Calculated properties

Crystal; Space group; Case; Method; Remark; Result
MnP-type RhSi(011), Si-terminated, with one top-plane Si replaced by Zr; -; axes b < a < c; BEEF-vdW on rescaled rev-vdW-DF2 geometries; the same calculation in rev-vdW-DF2 missed its lab check on pure metals; Zr-for-Si substitution energy vs. solid zirconium and silicon 0.36 eV
silicon dangling bond back-bonded to three carbon atoms near the interface of SiO2 with the (11-20) face of 4H-SiC; -; 0.8 Å into the 4H-SiC from interface 1, total charge 0, reaction: Si-H + HF → Si-F + H2; HSE06 + transition-state theory with a kT/h prefactor; "one path at one site in one model; an end point may not be fully relaxed; not checked against measurements"; "log₁₀ of the forward reaction rate (s⁻¹) including zero-point energy at 125 °C -11.5; log₁₀ of the forward reaction rate (s⁻¹) including zero-point energy at 400 °C -1.3; base-10 logarithm of the reverse rate constant (s⁻¹) including zero-point energy at 125 °C -4.4; base-10 logarithm of the reverse rate constant (s⁻¹) including zero-point energy at 400 °C 2.9"
initially bare α-Al2O3(1-102), after adsorbing 6.6 HF per nm²; -; 1.22 nm² cell; r2SCAN+rVV10; -; "average Bader charge, before surface modification, on surface Al atoms that receive 1 added F 2.58 e; ⟨q_Bader⟩ after modification, surface Al coordinated by 1 added F 2.61 e; average initial length of the Al–O back bonds left unbroken by the modification, for surface Al atoms that bond to 1 added F 1.869 Å; mean bond distance from surface Al carrying 1 added F to its back-bonded O neighbours, intact bonds, after modification 1.956 Å"
amorphous InGaZnO_x (In/Ga/Zn molar ratio 5/1/6); -; "O atom (neighbours Ga at 1.86 Å (which has 4 O), In at 2.13 Å (4 O), In at 2.19 Å (5 O); 1.49 Å from the defect) at an O vacancy (charge +2; the missing O was bonded to 2 In and 1 Ga; nearest metals Ga at 1.8 Å, In at 2.4 Å, In at 2.6 Å, Zn at 3.2 Å and In at 3.5 Å), 1 eV broadening, energy scale calibrated to ZnO's measured peak"; LAK with a full core hole on r2SCAN geometries; "such values missed their lab check; a learned potential made the glass"; "onset energy of the oxygen K-edge NEXAFS spectrum at the 0.25 Mb level 531.51 eV; E_centroid (O K-edge XAS, 528–548 eV) 538.24 eV; photon energy of the 1st of 3 absorption maxima at the oxygen K edge 533.2 eV; energy position of oxygen K-edge XANES peak 2 of 3 537.9 eV; photon energy at the 3rd of 3 O K-edge absorption maxima 545.7 eV"
H-terminated Ge(100)-(2×1) (one H per dimer atom); -; etch step (*Ge)2(*GeH)Ge• + CF4(g) → (*Ge)2(*GeH)GeF + CF3(g) (the dangling bond taking F from CF4), 1.28 nm² cell; transition-state theory on RPBE//r2SCAN+rVV10; "r2SCAN+rVV10 missed its lab check on barriers; semilocal DFT tends to lower or remove radicals' barriers"; "decadic logarithm of the barrier-crossing frequency per vacant site in s⁻¹ from the gas at 1 Torr and 25 °C -19.6; decadic logarithm of the barrier-crossing frequency per vacant site in s⁻¹ from the gas at 1 Torr and 250 °C -9.6; decadic logarithm of the barrier-crossing frequency per vacant site in s⁻¹ from the gas at 1 Torr and 600 °C -4.0"
V_In close to the interface of HfO2 and In-terminated InAs(001); -; 1.0 Å into the InAs from interface 2, the lower cation-terminated (001) face of InAs against HfO2, at a site bonded to 2 As + 2 O; hybrid DFT (HSE06); "one site in one model; shallow levels aren't counted; the defect moves or rebonds away from this site"; q (E_VBM ≤ E_F ≤ E_CBM, InAs) 3 e
polar orthorhombic (Pca21) HfO2 with Eu on 18.8% of the cation sites and compensating vacancies on 4.69% of the O sites; -; stress-free, one quasi-random Hf26Eu6O61 cell, single domain, axis 1 the long one and 3 along the polarization as counted from fluorite; DFT (r2SCAN); "not checked against measurements; the polar phase is strongly distorted; a more distorted form of the stress-free polar phase is lower; functionals disagree widely"; "piezoelectric strain coefficient d33 -14.4 pm/V; effective piezoelectric coefficient d33,f of a clamped film along c -6.13 pm/V"
V_O in amorphous In-Sn-Zn-O (In:Sn:Zn = 3:1:2 at. ratio); -; Fermi level at the conduction band minimum, against ½O2; HISS; "a learned potential made the glass; not checked against measurements; some of its traps are shallow in r2SCAN, and may ionise in a larger cell; at some sites another trap is over 1 eV lower"; std. dev. of formation energy over sites, q = 0 0.43 eV
beta-Ga2O3; C2/m; Ca on Ga's site next to Ge on Ga's site, charge +1, spin 1/2, on the Ga site with 4 O at a mean 1.84 Å and the Ga site with 6 O at a mean 2.00 Å, about C1 symmetry, nucleus: O with 2 Ga at 1.91 to 2.07 Å and 1 Ca at 2.31 Å, with the most spin; r2SCAN on HSE06 geometries; in a test radical the isotropic part was over 25% off the all-electron value; "isotropic hyperfine interaction with the oxygen-17 nucleus -91.3 MHz; electron–nuclear dipolar coupling constant T for ¹⁷O (A∥ = A_iso + 2T) -109 MHz"
gaseous BaI2; -; name: barium diiodide; binary-encounter-Bethe (BEB) theory on G0W0 levels//ωB97X-D3(BJ); "this method missed its lab check; too low, as an outer core shell is left out"; maximum total electron ionization cross section σ_max 17.7 Å²
clean Al(111) surface; -; "C atom (in C4H10AlO; bonded to H, O and 2 C) of the adsorbed product of the step AlMe2(OiPr) → AlMe(OiPr)* + Me*, coverage 0.91 per nm²"; r2SCAN+rVV10; the product may have lower forms; "bond length d(C-H) 1.10 Å; bond length d(C-O) 1.46 Å; interatomic distance between bonded C atoms 1.51 Å; z coordinate relative to the highest non-hydrogen atom of the slab without adsorbate 3.1 Å"
gaseous TiCpMe2; -; name: (cyclopentadienyl)dimethyltitanium; binary-encounter-Bethe (BEB) theory on G0W0 levels//ωB97X-D3(BJ); not checked against measurements; "electron-impact ionisation rate coefficient for Maxwellian electrons at kT = 2 eV 1e-15 m³/s; electron-impact ionisation rate coefficient for Maxwellian electrons at kT = 3 eV 6.7e-15 m³/s; electron-impact ionisation rate coefficient for Maxwellian electrons at kT = 5 eV 3.8e-14 m³/s; electron-impact ionisation rate coefficient for Maxwellian electrons at kT = 10 eV 1.8e-13 m³/s"
non-crystalline In-Zn oxide of metal composition In:Zn = 5:1; -; "In atom (bonded to 5 O; 3.07 Å from the defect) at an O vacancy holding two H (charge +2; as one H on metal and a hydroxyl; the missing O was bonded to 3 In; nearest metals In at 1.9 Å, In at 2.2 Å, In at 2.7 Å, In at 3.1 Å and In at 3.3 Å)"; LAK on r2SCAN geometries; "such values missed their lab check, which had only other elements; a learned potential made the glass; the sign means little, as η is near 1"; quadrupole coupling constant C_Q of ¹¹⁵In -214 MHz
aqueous conversion of [Zn(C6H12NO4)(H2O)2]⁺ (distorted octahedral, singlet, ligand bound by 2 alcohol OH, 1 amine N and 1 carboxyl O, protonated at coordinated alcohol O ×2) to [Zn(C6H12NO4)(H2O)]⁺ (trigonal bipyramidal, singlet, ligand bound by 2 alcohol OH, 1 amine N and 1 carboxyl O, protonated at coordinated alcohol O ×2); -; "balanced by liquid water; ligand, in any protonation state: bicinate"; LC-ωPBE-D3(BJ)/SMD//B3LYP-D4 with no outer waters; not checked against measurements; ΔG°(25 °C) 8.1 kJ/mol
β-Ga2O3 (C2/m) with substitutional Te_Ga at a concentration of 1.6×10²¹ cm⁻³ (4.17% of Ga sites); -; periodic array of neutral dopants, site beside 6 O, at the undoped r2SCAN lattice, site symmetry m, no spin-orbit coupling; LAK on r2SCAN geometries; "not checked against measurements; another form is close in energy, and other methods may prefer it"; "VBM shift upon doping, with host-core alignment -0.032 eV; remaining spectral weight at the top of the valence band 93 %; fraction of the valence band edge state on tellurium 0.1 %; VBM exchange splitting ΔE_ex (minority − majority) 0.013 eV"
amorphous InGaZnO_x (In/Ga/Zn molar ratio 10/1/1); -; "O atom (bonded to 3 In and 1 Zn; 2.81 Å from the defect) at an O vacancy holding one H (charge +1; as H on metal; the missing O was bonded to 3 In and 1 Ga; nearest metals Ga at 1.8 Å, In at 2.2 Å, In at 2.5 Å, In at 2.8 Å and In at 3.6 Å)"; LAK on r2SCAN geometries; "such values missed their lab check; a learned potential made the glass; the structure isn't a minimum in HSE06"; oxygen-17 quadrupolar coupling C_Q 1.19 MHz
GaN capped with Si3N4 on its polar surfaces; -; "N atom (bonded to 1 N at 1.61 Å and 2 Si at 1.69 to 1.78 Å; 0.0 Å from the defect's centre; 3.6 Å into the amorphous Si3N4 from the interface at the Ga face (0001) of GaN) at an N dangling bond (backed by two Si) (charge +1; 3.6 Å into the amorphous Si3N4 from the interface at the Ga face (0001) of GaN) in a stack"; hybrid DFT (HSE06); one small model of the interface; net charge on N from ground-state IAO population analysis -0.79 e
the reaction Si3H8* → SiH3SiHSiH3* + H* on Si-terminated C54-TiSi2(111) precovered with 3.7 N(CH3)2 per nm²; -; 1.36 nm² cell; r2SCAN+rVV10//rev-vdW-DF2; "the same calculation in rev-vdW-DF2 missed its lab check on clean surfaces' barriers; the layer rearranges into a higher form than its reference, and a lower one may exist; it binds differently on the clean surface; the clean surface's value is doubtful"; change in transition-state energy from the clean surface, with both energies relative to the gas 0.89 eV
subsurface F migration toward the (111) surface of Mo; -; the most weakly bound atom of an adsorbed layer of 9.7 F atoms/nm² (5 per cell), with the others left on the surface, from its most stable site 2.15 to 4.3 Å deep to that up to 2.15 Å deep; r2SCAN+rVV10 on rescaled rev-vdW-DF2 geometries; "not checked against measurements; metastable, as a structure with another adatom moved lies lower"; zero-point-exclusive overall barrier height 0.22 eV
aminated m-HfO2(001) (3.8 μ-NH2 nm⁻², 3.8 μ-OH nm⁻²); -; "N atom (in C8H25N4Sn; bonded to 2 C and Sn, and to Hf of the surface) of reacted Sn(NMe2)4 (turned into C8H25N4Sn (with H from the slab, on Hf and N)), coverage 0.95 per nm²"; r2SCAN ΔSCF on r2SCAN+rVV10 geometries; "not checked against measurements; the surface is metastable, as it has a lower form; other products may be lower"; "N 1s core-level shift (CLS) referenced to N with 2 C and one Sn as bonded neighbors in the isolated Sn(NMe2)4 molecule -0.98 eV; initial-state N 1s CLS (ref.: N bonded to 2 C and Sn in gas-phase Sn(NMe2)4) 0.25 eV; ΔBE_FS(N 1s) vs. N bonded to 2 C and Sn in gas-phase Sn(N(CH3)2)4 -1.23 eV"
GaN; -; boron substitutional on gallium next to a zinc substitutional on gallium, charge -1, atom: N with 1 B at 1.59 Å, 2 Ga at 1.96 to 1.97 Å and 1 Zn at 2.08 Å, 1.6 Å from the defect; r2SCAN ΔSCF; such values missed their lab check; "N 1s binding energy shift with respect to the pristine bulk -0.63 eV; initial-state contribution to the N 1s core-level shift relative to the perfect crystal -0.67 eV; final-state contribution to the N 1s core-level shift relative to the perfect crystal 0.04 eV"
Ru; Fm-3m; in compression along [111], other stresses relaxed; DFT (PBEsol); past the first instability in r2SCAN; σ_true (compression positive) at compressive strain ε = 16% 98.2 GPa
polar orthorhombic (Pca21) Hf0.5Zr0.5O2 with Be on 3.12% of the cation sites and compensating vacancies on 1.56% of the O sites; -; clamped to the polar phase's (001) plane at +2% biaxial strain, in its own lowest orientation, one quasi-random Zr16Hf15BeO63 cell; r2SCAN+rVV10; -; "effective CN of O 3.2; average bond length of O 2.112 Å"
amorphous InGaZnO_x (In/Ga/Zn molar ratio 5/1/3); -; O atom (bonded to 3 In and 1 Zn at 2.00 to 2.25 Å), defect-free, quenched sample 5; LAK on r2SCAN geometries; "such values missed their lab check; a learned potential made the glass"; oxygen-17 quadrupolar coupling C_Q 4.48 MHz
amorphous InGaZnO_x (In/Ga/Zn molar ratio 2/1/1); -; O atom (bonded to 1 In, 1 Ga and 1 Zn at 1.86 to 2.15 Å), defect-free, quenched sample 8; r2SCAN with semicore states; "such values missed their lab check; a learned potential made the glass; the sign means little, as η is near 1"; oxygen-17 quadrupolar coupling C_Q 5.59 MHz
sixth transition state in the aqueous cleavage of the Si-N bond of Si(NH2)3-N(SiH3)2 (a cluster model of silicon nitride) by HF with H3PO4; -; "3 further explicit waters, etchant at 1 mol/L, its parts already together, associative path; at this point: H transfer"; ωB97M-V/SMD//B3LYP-D4; -; "Si-N WBO (bond to leaving group) 0.64; partial charge on the central Si from IAO population analysis 1.70 e; leaving-nitrogen IAO charge -1.32 e"
bare TiN(100); -; adsorbed product of the step Zr(NEtMe)4 → Zr(NEtMe)3* + NEtMe*, coverage 0.86 per nm²; r2SCAN on r2SCAN+rVV10 geometries; the product may have lower forms; work function of the adsorbate-covered surface 2.18 eV
OH-terminated m-ZrO2(-111) (4.5 bridging OH nm⁻²); -; "N atom (bonded to 2 C and Si; accepting an H bond from O) of intact adsorbed SiH2(NEt2)2, coverage 0.75 per nm²"; r2SCAN ΔSCF on r2SCAN+rVV10 geometries; "not checked against measurements; a bond of the surface opens"; "N 1s core-level shift (CLS) vs. N bonded to 2 C and Si in gas-phase BDEAS -0.67 eV; initial-state part of the N 1s shift (relative to N bonded to 2 C and Si in gaseous SiH2(NEt2)2) 0.64 eV; final-state (screening) part of the N 1s shift (relative to N bonded to 2 C and Si in gaseous SiH2(NEt2)2) -1.31 eV"
non-crystalline Ga-Zn oxide of metal composition Ga:Zn = 1:2; -; "Zn atom (bonded to 4 O; 2.46 Å from the defect) at an O vacancy (charge 0; the missing O was bonded to 1 Ga and 3 Zn; nearest metals Zn at 1.4 Å, Ga at 1.7 Å, Zn at 2.5 Å, Zn at 2.7 Å and Zn at 2.8 Å)"; DFT (r2SCAN); "such values missed their lab check; a learned potential made the glass"; "⁶⁷Zn NMR quadrupolar coupling parameter C_Q 38.8 MHz; asymmetry η_Q of the quadrupole coupling tensor 0.70"
HF oxidative addition at Rh(Me-amd)(CO) forming RhH(Me-amd)F(CO) in the gas phase; -; Me-amd: N,N'-dimethylacetamidinate; ωB97X-D3(BJ); -; "entropy of the singlet transition state relative to the separated reactants at 298 K and 1 bar -146.2 J/(mol K); zero-point energy of the singlet transition state relative to the separated reactants -1.8 kJ/mol"
CuAu-I ordered InGaAs2; -; zinc substitutional on gallium, an ordered alloy, in its lowest form at each charge; hybrid DFT (HSE06); not checked against measurements; "variation in defect formation energy with Fermi level at the top of the valence band, charge state -1, isotropic volume change of -1.5% -4 meV; variation in defect formation energy with Fermi level at the top of the valence band, charge state -1, isotropic volume change of +1.5% 3 meV; strain-induced shift in formation energy under -2% in-plane biaxial strain on (001), q = -1, E_F = E_VBM -69 meV; strain-induced shift in formation energy under +2% in-plane biaxial strain on (001), q = -1, E_F = E_VBM 14 meV; strain-induced shift in formation energy, uniaxial stress along tetragonal [100], -1% strain, q = -1, E_F = E_VBM -54 meV; strain-induced shift in formation energy, uniaxial stress along tetragonal [100], +1% strain, q = -1, E_F = E_VBM -22 meV"
the reaction NiCl2* → NiCl* + Cl* on Ni-terminated δ-Ni2Si(100) (axes b < a < c) precovered with 11.5 H per nm²; -; 1.05 nm² cell; rev-vdW-DF2; this method missed its lab check on clean surfaces' barriers; "activation energy (E_a) relative to the adsorbed reactant state 0.32 eV; E_TS − E(gas-phase reactant) -2.32 eV; change in transition-state energy from the clean surface, with both energies relative to the gas 1.34 eV"